Calculated properties

formula & symmetry & system & theory & remark & result \\
\hline
Mo4V & R-3m, No. 166 & niobium dopant on a vanadium site, 1-in-7 replacement & SOGGA & - & DOS near E_F (about ±0.4 eV) 0.565 states/eV per atom \\
CuSr2O3 & Immm, No. 71 & carbon dopant on an oxygen site (next to 1 Cu), 1-in-15 replacement & HSE & - & DOS near E_F (about ±0.4 eV) 0.130 states/eV per atom \\
Y2AgCu4Ga3 & C222 & Si substituting for Ga (4-fold site), 1 in 9 & HSE & - & DOS near E_F (about ±0.4 eV) 0.421 states/eV per atom \\
Cr2AlB2 & Cmmm & - & rev-vdW-DF2 & - & DOS near E_F (about ±0.4 eV) 0.605 states/eV per atom \\
Al5CuMoW & P4/mmm, No. 123 & hafnium dopant on a tungsten site, 1-in-4 replacement & r²SCAN & - & DOS near E_F (about ±0.4 eV) 0.252 states/eV per atom \\
AlAu & P-6m2, No. 187 & - & GGA-PBEsol & - & DOS near E_F (about ±0.4 eV) 0.274 states/eV per atom \\
Pd3IrNb4Si4 & Pm, No. 6 & tantalum dopant on a niobium site (site 3 of 4), 1-in-8 replacement & vdW-DF2 & - & DOS near E_F (about ±0.4 eV) 0.530 states/eV per atom \\
Mg4Au3Ge & P4/mmm & - & TM & doubtful & DOS near E_F (about ±0.4 eV) 0.278 states/eV per atom \\
MAX-phase GaMo2C & - & - & HSE & - & DOS near E_F (about ±0.4 eV) 0.443 states/eV per atom \\
Rh4YSi2 & P4_2/mnm, No. 136 & antimony dopant on a silicon site, 1-in-8 replacement & HISS & - & DOS near E_F (about ±0.4 eV) 0.398 states/eV per atom \\
BiSc7Te2Se2 & P1, No. 1 & close dopant pair & GGA-PBEsol & - & DOS near E_F (about ±0.4 eV) 0.906 states/eV per atom \\
NbVO4 & P-6m2, No. 187 & - & optB88-vdW & - & DOS near E_F (about ±0.4 eV) 0.478 states/eV per atom; degree of spin polarisation around E_F -5.45 %; maximum spin magnetic moment on a single atom 0.626 Bohr magnetons \\